First-principles data

* N2O on Cp-precovered Ru(0001) (1.9 Cp/nm²), simulation cell of 1.59 nm² in the surface plane: rev-vdW-DF2 d_min(N–Ru), adsorbate N to surface Ru 1.99 Å, d_min(O–Ru), adsorbate O to surface Ru 2.10 Å, internal N-N bond length of the adsorbate 1.37 Å, N–O bond distance in the adsorbate 1.40 Å